Calculations on CH3NH adsorbed on Si/Ti-terminated C54-TiSi2(131) (axes a < b < c) with RPBE//rev-vdW-DF2 (remark: the same calculation in rev-vdW-DF2 missed its lab check) yield a formation energy taking CH4(g), NH3(g) and H2(g) as reference states of 0.52 eV.
With PBE0-D3(BJ)//ωB97X-D3(BJ), we obtain for the gas-phase dissociative electron attachment e⁻ + CoCl2(SMe2) → CoCl(SMe2) + Cl⁻ (remark: not checked against measurements) an Eth (thermochemical, 0 K) of 0.18 eV.
With CCSD(T)//ωB97X-D3(BJ), we obtain for the gas-phase dissociative ionization e⁻ + MoCl(OMe) → MoCl + OCH3⁺ (rearranged) + 2 e⁻ (remark: not checked against measurements) an Eth (thermochemical, 0 K) of 10.81 eV.
Calculations on the elementary step CF3C(O)CC(CF3)O* + * → CC(CF3)O* + CF3CO* on Rh(111) with harmonic transition-state theory on optB88-vdW//rev-vdW-DF2 (remark: the same calculation in rev-vdW-DF2 missed its lab check on barriers) yield a 200 °C forward rate constant, log10(k/s⁻¹) of 5.4, a 300 °C forward rate constant, log10(k/s⁻¹) of 6.7, a 400 °C forward rate constant, log10(k/s⁻¹) of 7.6 and a log10 of the backward rate constant in site⁻¹ s⁻¹ at 300 °C and unit coverages of 4.5.